First-principles data

We ran PBEsol on monoclinic NaCu₃ZrTeSeS₂ (Cm) and found that its electron band mass is 0.37 m0. We ran LDA on monoclinic TlHfS₂Cl (P2₁/m) (remark: doubtful) and found that its electron band mass is 0.83 m0.